{"compound": "sillenite-type TiBi12O20", "method": "r2SCAN", "remark": "signs depend on the cell's orientation", "ionic Pockels tensor component r41^ion [pm/V]": 4.10}
{"compound": "ordered AgGa0.5Al0.5O2", "space_group": "I-4", "method": "r2SCAN", "remark": "signs depend on the cell's orientation", "ionic Pockels tensor component r63^ion [pm/V]": 4.17, "ionic Pockels tensor component r41^ion [pm/V]": 0.03, "ionic Pockels tensor component r13^ion [pm/V]": 0.26, "ionic Pockels tensor component r51^ion [pm/V]": 0.22}
{"compound": "SrAu2GeSe2S2", "space_group": "C2", "method": "r2SCAN and r2SCAN+rVV10", "remark": "signs depend on the cell's orientation", "ionic Pockels tensor component r61^ion [pm/V]": 1.20, "ionic Pockels tensor component r43^ion [pm/V]": -1.29, "ionic Pockels tensor component r12^ion [pm/V]": 0.22, "ionic Pockels tensor component r41^ion [pm/V]": 1.39, "ionic Pockels tensor component r63^ion [pm/V]": -1.29, "ionic Pockels tensor component r32^ion [pm/V]": -0.19}
{"compound": "SnGaAgTe4", "space_group": "I-4", "method": "r2SCAN and r2SCAN+rVV10", "remark": "signs depend on the cell's orientation", "ionic Pockels tensor component r41^ion [pm/V]": -2.13, "ionic Pockels tensor component r63^ion [pm/V]": -0.55, "ionic Pockels tensor component r51^ion [pm/V]": 1.53, "ionic Pockels tensor component r13^ion [pm/V]": 0.45}
{"compound": "YAsO3", "space_group": "R3m", "method": "r2SCAN", "remark": "signs depend on the cell's orientation", "ionic Pockels tensor component r22^ion [pm/V]": -2.43, "ionic Pockels tensor component r33^ion [pm/V]": -1.95, "ionic Pockels tensor component r13^ion [pm/V]": 1.02, "ionic Pockels tensor component r51^ion [pm/V]": 0.54}
{"compound": "stannite GaZn2CuS4", "method": "r2SCAN", "remark": "signs depend on the cell's orientation", "ionic Pockels tensor component r63^ion [pm/V]": 0.75, "ionic Pockels tensor component r41^ion [pm/V]": 0.63}
{"compound": "TiCa5N4F2", "space_group": "Amm2", "method": "r2SCAN", "remark": "signs depend on the cell's orientation", "ionic Pockels tensor component r23^ion [pm/V]": 2.46, "ionic Pockels tensor component r42^ion [pm/V]": 1.98, "ionic Pockels tensor component r33^ion [pm/V]": -1.55, "ionic Pockels tensor component r51^ion [pm/V]": -0.82, "ionic Pockels tensor component r13^ion [pm/V]": 0.15}
{"compound": "ZnAl2SeS3", "space_group": "P1", "method": "r2SCAN", "remark": "signs depend on the cell's orientation", "ionic Pockels tensor component r41^ion [pm/V]": 0.31, "ionic Pockels tensor component r52^ion [pm/V]": 0.28, "ionic Pockels tensor component r63^ion [pm/V]": 0.15, "ionic Pockels tensor component r51^ion [pm/V]": -0.08, "ionic Pockels tensor component r53^ion [pm/V]": 0.06, "ionic Pockels tensor component r11^ion [pm/V]": 0.11}
{"compound": "zinc-blende GaP", "space_group": "F-43m", "method": "r2SCAN", "remark": "signs depend on the cell's orientation", "ionic Pockels tensor component r41^ion [pm/V]": 0.52}
{"compound": "In2SeS2", "space_group": "I41md", "method": "r2SCAN and r2SCAN+rVV10", "remark": "signs depend on the cell's orientation", "ionic Pockels tensor component r33^ion [pm/V]": -0.62, "ionic Pockels tensor component r51^ion [pm/V]": -1.27, "ionic Pockels tensor component r13^ion [pm/V]": -0.09}
{"compound": "ZnBaB2O5", "space_group": "C2", "method": "r2SCAN", "remark": "signs depend on the cell's orientation", "ionic Pockels tensor component r52^ion [pm/V]": 1.24, "ionic Pockels tensor component r41^ion [pm/V]": 1.19, "ionic Pockels tensor component r63^ion [pm/V]": 0.81, "ionic Pockels tensor component r12^ion [pm/V]": -0.45, "ionic Pockels tensor component r22^ion [pm/V]": 0.51, "ionic Pockels tensor component r61^ion [pm/V]": -0.31}
{"compound": "27R-carborundum", "method": "r2SCAN", "remark": "signs depend on the cell's orientation", "ionic Pockels tensor component r51^ion [pm/V]": -0.25, "ionic Pockels tensor component r13^ion [pm/V]": -0.28, "ionic Pockels tensor component r33^ion [pm/V]": 0.71, "ionic Pockels tensor component r22^ion [pm/V]": 0.04}
{"compound": "InSe3", "space_group": "P1", "method": "r2SCAN and r2SCAN+rVV10", "remark": "signs depend on the cell's orientation", "ionic Pockels tensor component r11^ion [pm/V]": 1.46, "ionic Pockels tensor component r22^ion [pm/V]": -1.69, "ionic Pockels tensor component r21^ion [pm/V]": -2.32, "ionic Pockels tensor component r42^ion [pm/V]": 1.48, "ionic Pockels tensor component r32^ion [pm/V]": -2.42, "ionic Pockels tensor component r23^ion [pm/V]": 0.71}
{"compound": "ZnTiS3O12", "space_group": "R3c", "method": "r2SCAN", "remark": "signs depend on the cell's orientation", "ionic Pockels tensor component r13^ion [pm/V]": -3.80, "ionic Pockels tensor component r33^ion [pm/V]": 2.95, "ionic Pockels tensor component r22^ion [pm/V]": -2.22, "ionic Pockels tensor component r51^ion [pm/V]": -0.63}
{"compound": "AlBiAg2S4", "space_group": "Pmn21", "method": "r2SCAN", "remark": "signs depend on the cell's orientation", "ionic Pockels tensor component r51^ion [pm/V]": 3.77, "ionic Pockels tensor component r13^ion [pm/V]": 0.72, "ionic Pockels tensor component r42^ion [pm/V]": 0.71, "ionic Pockels tensor component r23^ion [pm/V]": 0.17, "ionic Pockels tensor component r33^ion [pm/V]": 1.89}
{"compound": "ZnGa2TeSe3", "space_group": "P1", "method": "r2SCAN and r2SCAN+rVV10", "remark": "signs depend on the cell's orientation", "ionic Pockels tensor component r41^ion [pm/V]": 0.28, "ionic Pockels tensor component r63^ion [pm/V]": 0.15, "ionic Pockels tensor component r52^ion [pm/V]": 0.22, "ionic Pockels tensor component r23^ion [pm/V]": 0.25, "ionic Pockels tensor component r11^ion [pm/V]": 0.35, "ionic Pockels tensor component r53^ion [pm/V]": 0.35}
{"compound": "CdSiAsP", "space_group": "I212121", "method": "r2SCAN", "remark": "signs depend on the cell's orientation", "ionic Pockels tensor component r63^ion [pm/V]": 0.08, "ionic Pockels tensor component r41^ion [pm/V]": -0.02, "ionic Pockels tensor component r52^ion [pm/V]": -0.17}
{"compound": "GaCuSeS", "space_group": "Cc", "method": "r2SCAN", "remark": "signs depend on the cell's orientation", "ionic Pockels tensor component r51^ion [pm/V]": 0.74, "ionic Pockels tensor component r13^ion [pm/V]": 0.59, "ionic Pockels tensor component r42^ion [pm/V]": -0.73, "ionic Pockels tensor component r23^ion [pm/V]": -0.64, "ionic Pockels tensor component r53^ion [pm/V]": 0.09, "ionic Pockels tensor component r31^ion [pm/V]": -0.22}
{"compound": "Bi2Te2S", "space_group": "R3m", "method": "r2SCAN and r2SCAN+rVV10", "remark": "signs depend on the cell's orientation", "ionic Pockels tensor component r33^ion [pm/V]": -7.42, "ionic Pockels tensor component r22^ion [pm/V]": 4.74, "ionic Pockels tensor component r51^ion [pm/V]": -0.42, "ionic Pockels tensor component r13^ion [pm/V]": 0.38}
{"compound": "SnZrSe4", "space_group": "Imm2", "method": "r2SCAN and r2SCAN+rVV10", "remark": "signs depend on the cell's orientation", "ionic Pockels tensor component r51^ion [pm/V]": 5.83, "ionic Pockels tensor component r33^ion [pm/V]": 4.43, "ionic Pockels tensor component r23^ion [pm/V]": 0.47, "ionic Pockels tensor component r13^ion [pm/V]": 0.79, "ionic Pockels tensor component r42^ion [pm/V]": -3.71}
{"compound": "MgAgAsO4", "space_group": "I-4", "method": "r2SCAN", "remark": "signs depend on the cell's orientation", "ionic Pockels tensor component r13^ion [pm/V]": 3.33, "ionic Pockels tensor component r51^ion [pm/V]": 1.67, "ionic Pockels tensor component r63^ion [pm/V]": -0.59, "ionic Pockels tensor component r41^ion [pm/V]": -0.29}
{"compound": "Ti11Ba4O26", "space_group": "P1", "method": "r2SCAN", "remark": "signs depend on the cell's orientation", "ionic Pockels tensor component r61^ion [pm/V]": -6.45, "ionic Pockels tensor component r23^ion [pm/V]": -5.52, "ionic Pockels tensor component r33^ion [pm/V]": -4.19, "ionic Pockels tensor component r13^ion [pm/V]": -3.73, "ionic Pockels tensor component r11^ion [pm/V]": 3.69, "ionic Pockels tensor component r21^ion [pm/V]": 3.60}
{"compound": "GaCu2BSe4", "space_group": "I-4", "method": "r2SCAN", "remark": "signs depend on the cell's orientation", "ionic Pockels tensor component r51^ion [pm/V]": -0.05, "ionic Pockels tensor component r41^ion [pm/V]": 0.58, "ionic Pockels tensor component r13^ion [pm/V]": -0.24, "ionic Pockels tensor component r63^ion [pm/V]": -0.15}
{"compound": "chalcopyrite lithium gallium ditelluride", "space_group": "I-42d", "method": "r2SCAN and r2SCAN+rVV10", "remark": "signs depend on the cell's orientation", "ionic Pockels tensor component r63^ion [pm/V]": -0.10, "ionic Pockels tensor component r41^ion [pm/V]": -0.13}
{"compound": "γ-gallium monoselenide", "space_group": "R3m", "method": "r2SCAN and r2SCAN+rVV10", "remark": "signs depend on the cell's orientation", "ionic Pockels tensor component r22^ion [pm/V]": 0.09, "ionic Pockels tensor component r33^ion [pm/V]": 0.11, "ionic Pockels tensor component r51^ion [pm/V]": 0.04, "ionic Pockels tensor component r13^ion [pm/V]": 0.03}
{"compound": "CaSrNF", "space_group": "R3m", "method": "r2SCAN", "remark": "signs depend on the cell's orientation", "ionic Pockels tensor component r51^ion [pm/V]": -1.71, "ionic Pockels tensor component r22^ion [pm/V]": 2.02, "ionic Pockels tensor component r13^ion [pm/V]": -1.73, "ionic Pockels tensor component r33^ion [pm/V]": 0.28}
{"compound": "AlZn2CuS4", "space_group": "I-42m", "method": "r2SCAN", "remark": "signs depend on the cell's orientation", "ionic Pockels tensor component r41^ion [pm/V]": 0.73, "ionic Pockels tensor component r63^ion [pm/V]": 0.48}
{"compound": "LiGe2N3", "space_group": "Cmc21", "method": "r2SCAN", "remark": "signs depend on the cell's orientation", "ionic Pockels tensor component r13^ion [pm/V]": 0.04, "ionic Pockels tensor component r23^ion [pm/V]": -0.21, "ionic Pockels tensor component r51^ion [pm/V]": 0.27, "ionic Pockels tensor component r33^ion [pm/V]": -0.98, "ionic Pockels tensor component r42^ion [pm/V]": 0.20}
{"compound": "SnAuLa3S7", "space_group": "P63", "method": "r2SCAN", "remark": "signs depend on the cell's orientation", "ionic Pockels tensor component r33^ion [pm/V]": 1.07, "ionic Pockels tensor component r51^ion [pm/V]": 0.05, "ionic Pockels tensor component r41^ion [pm/V]": -0.21, "ionic Pockels tensor component r13^ion [pm/V]": -0.74}
{"compound": "InLa3S6", "space_group": "Cmc21", "method": "r2SCAN and r2SCAN+rVV10", "remark": "signs depend on the cell's orientation", "ionic Pockels tensor component r33^ion [pm/V]": 1.43, "ionic Pockels tensor component r13^ion [pm/V]": -0.67, "ionic Pockels tensor component r23^ion [pm/V]": -0.57, "ionic Pockels tensor component r51^ion [pm/V]": -0.51, "ionic Pockels tensor component r42^ion [pm/V]": -0.48}
{"compound": "silver thioaluminate (AgAlS2)", "space_group": "Pna21", "method": "r2SCAN", "remark": "signs depend on the cell's orientation", "ionic Pockels tensor component r33^ion [pm/V]": 0.98, "ionic Pockels tensor component r42^ion [pm/V]": -0.65, "ionic Pockels tensor component r23^ion [pm/V]": -0.62, "ionic Pockels tensor component r51^ion [pm/V]": -0.67, "ionic Pockels tensor component r13^ion [pm/V]": -0.57}
{"compound": "WZn2MgO6", "space_group": "R3", "method": "r2SCAN", "remark": "signs depend on the cell's orientation", "ionic Pockels tensor component r33^ion [pm/V]": -13.9, "ionic Pockels tensor component r51^ion [pm/V]": -2.70, "ionic Pockels tensor component r13^ion [pm/V]": -2.23, "ionic Pockels tensor component r41^ion [pm/V]": -0.79, "ionic Pockels tensor component r22^ion [pm/V]": 0.95, "ionic Pockels tensor component r11^ion [pm/V]": 0.02}